Computed values

Compound & System & Functional & Remark & Result \\
\hline
ferroelectric orthorhombic (Pca2_1) Hf0.5Zr0.5O2(001) sandwiched between short-circuited Co-terminated CoSi2(001) electrodes & 8 cation planes thick, ordered alloy, fluorite-type CoSi2 strained to fit the film, abrupt single-domain model, polarization counted from cubic fluorite, polarized from bottom to top, with one O vacancy in the outermost layer at the bottom interface, one per 53 Å², neutral cell, planes counted from the interface that the polarization points away from & r²SCAN+rVV10 & not checked against measurements; the electrode is strained by up to 5.1% & mean Bader charge per cation in cation plane 7 2.67 e; mean Bader charge per cation in cation plane 8 2.40 e \\
ferroelectric Pca2_1 ZrO2(001) film sandwiched between Ti-terminated TiN(111) electrodes under short-circuit conditions & thickness 8 cation planes, NaCl-type TiN strained to the film, abrupt single-domain model, cubic fluorite as the polarization reference, plane index starting at the interface that P points away from & r²SCAN+rVV10 & not checked against measurements & mean Bader charge per cation in cation plane 7 2.64 e; mean Bader charge per cation in cation plane 8 1.90 e \\
shorted capacitor of wurtzite Al0.67Sc0.33N (0001) on Pt(111) and under Al(111) & 8 cation planes thick, ordered alloy with zigzag chains of the rarer cation, fcc Pt and fcc Al strained to fit the film, abrupt single-domain model, polarized away from the top interface, planes counted from the interface that the polarization points away from & r²SCAN+rVV10 & not checked against measurements; an electrode reconstructed & mean Bader charge per cation in cation plane 7 2.22 e; mean Bader charge per cation in cation plane 8 2.18 e \\
ferroelectric o-phase (Pca21) Hf0.5Zr0.5O2 (001) layer between two grounded W (110) contacts & 10 cation planes thick, ordered alloy, bcc W strained to fit the film, abrupt single-domain model, polarization counted from cubic fluorite, planes counted from the interface that the polarization points away from & r²SCAN+rVV10 & not checked against measurements & mean Bader charge per cation in cation plane 7 2.67 e; mean Bader charge per cation in cation plane 8 2.67 e; mean Bader charge per cation in cation plane 9 2.66 e; mean Bader charge per cation in cation plane 10 2.29 e \\
Pt(111)/w-GaN(0001)/Pt(111) capacitor in short circuit & t_FE = 8 cation layers, Pt (fcc) strained to the FE, abrupt interfaces, single domain, P pointing toward higher layer numbers & r²SCAN+rVV10 & not checked against measurements & mean Bader charge per cation in cation plane 7 1.62 e; mean Bader charge per cation in cation plane 8 1.47 e \\
a shorted capacitor of tetragonal (P4mm) KNbO3 (001) between Al(001) electrodes & 16 cation planes thick, ending in NbO2 below and KO above, fcc Al strained to fit the film, abrupt single-domain model, polarized away from the top interface, planes counted from the interface that the polarization points away from & r²SCAN+rVV10 & not checked against measurements; an electrode reconstructed & mean Bader charge per cation in cation plane 7 0.83 e; mean Bader charge per cation in cation plane 8 2.86 e; mean Bader charge per cation in cation plane 9 0.83 e; mean Bader charge per cation in cation plane 10 2.85 e; mean Bader charge per cation in cation plane 11 0.83 e; mean Bader charge per cation in cation plane 12 2.84 e \\
Ta(110)/w-Al0.67Sc0.33N(0001)/Ta(110) capacitor in short circuit & 8 cation planes thick, ordered alloy with zigzag chains of the rarer cation, bcc Ta strained to fit the film, single domain, planes counted from the interface that the polarization points away from & r²SCAN+rVV10 & not checked against measurements; the electrode is strained by up to 5.2%; an interface reacted & mean Bader charge per cation in cation plane 7 2.22 e; mean Bader charge per cation in cation plane 8 1.82 e \\
Pd(001)/P4mm-PbTiO3(001)/Pd(001) junction in short circuit & 17 cation planes thick, ending in PbO, fcc Pd strained to fit the film, abrupt single-domain model, planes counted from the interface that the polarization points away from & r²SCAN+rVV10 & not checked against measurements & mean Bader charge per cation in cation plane 7 1.43 e; mean Bader charge per cation in cation plane 8 2.30 e; mean Bader charge per cation in cation plane 9 1.43 e; mean Bader charge per cation in cation plane 10 2.30 e; mean Bader charge per cation in cation plane 11 1.43 e; mean Bader charge per cation in cation plane 12 2.30 e \\